DFT results

crystal	space group	case	functional	result
cubic germanium (Ge)	Fd-3m, cubic	F interstitial at the 90° Shockley partial dislocation, Burgers vector 1/6⟨112⟩, line along ⟨110⟩, glide plane (111), core structure: glide set, with the single-period reconstruction, one defect per 16.1 Å of line	r2SCAN	nearest-neighbor distance of F in bulk, q = -1 2.42 Å; Löwdin atomic charge on F in the bulk (q = -1) -0.58 e
cubic niobium (Nb)	Im-3m, cubic	mixed 1/2⟨111⟩ dislocation (character angle 71°) with an F interstitial, b = 1/2⟨111⟩, line direction ⟨111⟩, slip plane (110), defect spacing of 8.5 Å along the line	PBEsol	distance between F and its closest neighboring atom at the core 2.15 Å; Löwdin atomic charge of F at the dislocation core -0.38 e; separation between the most favourable binding site and the centre of the dislocation core 1.9 Å; excess Voronoi volume of the lowest-energy site, evaluated in the undecorated dislocation core 4.2 %